DFT results

crystal  symmetry  system  functional  computed band gap E$_{g}$ [eV]
Ti$_{3}$Ni$_{2}$ intermetallic  P4/mmm  (110)-oriented surface, 8.4 Å slab  r²SCAN+rVV10  0.0